Calculated properties

Formula  Space group  Functional  Result
C24H18N6O2  P-1  r²SCAN+rVV10  cell volume per atom 9 Å^3/atom
BiRhBr6  C2  r²SCAN+rVV10  mean atoms-in-molecules (AIM) basin volume for Bi 22.1 Å³; mean atoms-in-molecules (AIM) basin volume for Rh 14.7 Å³; mean atoms-in-molecules (AIM) basin volume for Br 34.8 Å³
GaRh2Sr2  Immm  r2SCAN  mean Bader charge on strontium atoms 1.26 e; mean Bader charge on rhodium atoms -1.25 e; mean Bader charge on gallium atoms -0.02 e
Zn3CuPd4  I4/mmm  r2SCAN  real part of the dielectric constant at a wavelength of 633 nm -6.8; ε″(633 nm) 14